| formula | space group | case | method | remark | highest-frequency Γ mode without LO–TO splitting [cm^-1] |
|---|---|---|---|---|---|
| trigonal LiTlZrF6 (lithium thallium zirconium fluoride) | P312 | +1.5% biaxial strain parallel to (0001) | DFT-PBEsol | without LO-TO splitting | 563 |
| cubic BaSrAgBi intermetallic | F-43m | +3% biaxial strain parallel to (111) | DFT-HSE06 | without LO-TO splitting | 99 |